DFT results

compound & symmetry & case & method & remark & result \\
\hline
ScPbIO$_{6}$ & P312 & - & r2SCAN & doubtful: two programs disagree under PBEsol & optical transition energy (median) 8.068 eV \\
Zn3S2Se & P63mc & at 2 GPa & r2SCAN & - & optical transition energy (median) 6.637 eV \\
cobalt phosphosulfide & Pca2$_{1}$ & - & mBJ & - & optical transition energy (median) 3.933 eV \\
In$_{3}$Al$_{2}$P$_{3}$Sb$_{2}$ & Imm2 & - & r2SCAN+D3(BJ) & - & optical transition energy (median) 4.152 eV \\
Ca$_{4}$TeSF$_{4}$ & Cmmm & ε_[010] = +2.4%, uniaxial & r2SCAN & - & optical transition energy (median) 6.285 eV; energy relative to the unstrained structure 3.077 meV/atom; uniaxial stress (tension positive) 2.495 GPa \\
HfZrMo4O16 & C2 & - & PBEsol & - & optical transition energy (median) 6.384 eV \\
CuAu-ordered copper indium sulfide & P-4m2 & - & r2SCAN & - & optical transition energy (median) 4.549 eV \\
TiSeS4 & P2/m & - & rev-vdW-DF2 & - & optical transition energy (median) 1.924 eV \\
CuNbO3 & P21/c & +1% biaxial strain in the (001) plane & r2SCAN & - & optical transition energy (median) 3.264 eV; energy relative to the unstrained structure 1.509 meV/atom; direction-averaged in-plane stress σ$_{ip}$ (positive for tension) 2.158 GPa \\
Cd$_{2}$PbSe$_{2}$Te & P3m1 & - & HSE06+BSE & - & optical transition energy (median) 3.650 eV \\
Ca2TeSe2 & I4/mmm & on the lattice of Ba2TeSe2 & PBEsol & - & optical transition energy (median) 3.476 eV \\
Cs$_{2}$TiF$_{2}$Br$_{4}$ & C2/m & - & r2SCAN & - & optical transition energy (median) 8.254 eV \\
antimony sulfobromide & P3m1 & - & TM & - & optical transition energy (median) 3.977 eV \\
Sr$_{2}$Ca$_{2}$Bi$_{2}$Se & I4/mmm & at 1 GPa & PBEsol & - & optical transition energy (median) 2.529 eV \\
CsRb$_{2}$Au$_{3}$Sb$_{2}$ & R-3m & in the unit cell of CsK$_{2}$Au$_{3}$Sb$_{2}$ & OFR2 & - & optical transition energy (median) 2.972 eV \\
MgCd2Zn2O5 & I-4m2 & +1.6% biaxial strain in the (001) plane, other dimensions held & PBEsol & - & optical transition energy (median) 3.776 eV; energy relative to the unstrained structure 4.846 meV/atom; direction-averaged in-plane stress σ$_{ip}$ (positive for tension) 3.756 GPa \\
Zn$_{2}$Cd$_{2}$S$_{2}$SeTe & Aem2 & - & PBE0 & - & optical transition energy (median) 6.885 eV \\
Cu$_{2}$SO$_{3}$ & P2$_{1}$/c & +0.8% (010) biaxial strain & PBEsol & - & optical transition energy (median) 5.396 eV; energy relative to the unstrained structure 0.371 meV/atom; direction-averaged in-plane stress σ$_{ip}$ (positive for tension) 0.906 GPa \\
CuBiO$_{2}$ & P6$_{3}$/mmc & - & N12-SX & doubtful: the result may have an error that comes from the set-up or the analysis & optical transition energy (median) 6.954 eV \\
lanthanum aluminate & Pm-3m & in the unit cell of LaGaO$_{3}$ & PBEsol & - & optical transition energy (median) 8.015 eV \\
zinc-blende MgSe & F-43m & -3% biaxial strain in the (001) plane & r2SCAN & - & optical transition energy (median) 6.936 eV; energy relative to the unstrained structure 7.847 meV/atom; direction-averaged in-plane stress σ$_{ip}$ (positive for tension) -1.638 GPa \\
FrKScAgCl$_{6}$ & F-43m & - & r2SCAN & - & optical transition energy (median) 9.412 eV \\
BaCaAl$_{4}$O$_{8}$ & Pm & -1.5% (100) biaxial strain & r2SCAN & - & optical transition energy (median) 12.52 eV; energy relative to the unstrained structure 4.967 meV/atom; direction-averaged in-plane stress σ$_{ip}$ (positive for tension) -4.553 GPa \\
In$_{2}$GaAlN$_{4}$ & Amm2 & ε_[100] = +1%, uniaxial & HSE06+BSE & - & optical transition energy (median) 6.141 eV \\